First-principles data

* In on Sn's site beside a vacancy of S in free-standing monolayer 1T-SnS2: DFT-HSE06 (remark: such values missed their lab check) (+/0) defect level above the top of the valence band 1.83 eV, (+/0) defect level below the bottom of the conduction band 0.69 eV, vacuum-referenced (+1/0) charge transition level -5.61 eV, (0/−) defect level above the top of the valence band 2.12 eV, (0/−) defect level below the bottom of the conduction band 0.41 eV, vacuum-referenced (0/-1) charge transition level -5.33 eV
* added copper atom in amorphous SiOₓ at x = 1.75, averaged over cells with only the lowest-energy site of each counted: PBEsol on r2SCAN geometries (remark: not checked against measurements; the glass is a bond-switching model) (+/0) defect level above the top of the valence band 2.63 eV, (0/−) defect level above the top of the valence band 2.69 eV
* an extra Mo atom in hydrogenated amorphous silicon, with 10% H, mean over cells' lowest sites: HSE06 on r2SCAN geometries (remark: not checked against measurements; a learned potential made the glass; charge or spin leaves the guest in some cells; an electronic state is unsure) (2+/+) defect level above the top of the valence band 0.39 eV, (+/0) defect level above the top of the valence band 0.60 eV
* beta-SiC, chromium dopant on a carbon site: r2SCAN with HSE06 band edges (remark: less sure for a partly filled d or f shell; this method missed its lab check) (2+/+) defect level above the top of the valence band 0.76 eV, (2+/+) defect level below the bottom of the conduction band 1.47 eV, (+/0) defect level above the top of the valence band 2.14 eV, (+/0) defect level below the bottom of the conduction band 0.09 eV [lab value: SiC (4H, P63mc): defect level below the conduction band = 0.18 eV (for Cr, donor), defect level below the conduction band = 0.15 eV (for Cr, donor)]